DFT results

compound	space group	method	result
C10H14FN5O5	P21	r2SCAN+rVV10	nearest-neighbour H–O distance 0.98 Å; nearest-neighbour H–N distance 1.01 Å; nearest-neighbour C–H distance 1.08 Å; nearest-neighbour C–O distance 1.24 Å; nearest-neighbour C–N distance 1.31 Å; nearest-neighbour C–F distance 1.40 Å
PdC6N2H18Cl2	C2/m	r2SCAN+rVV10	electron effective mass m_e* along the b direction 0.45 mₑ; effective mass m_n* for electrons 9° away from the a axis 2.0 mₑ; effective mass of electrons at an angle of 9° to the normal of the ab plane 18 mₑ
YbI2	P-3m1	r2SCAN+rVV10	bulk modulus K 15 GPa
Ca2Cu3ZnAl4	P-4m2	DFT-r2SCAN	shear modulus G 28.8 GPa; elastic modulus (E) 76.7 GPa; lateral contraction ratio ν 0.33; density 4.08 g/cm^3; inverse volume compressibility 75.1 GPa; A^U 0.39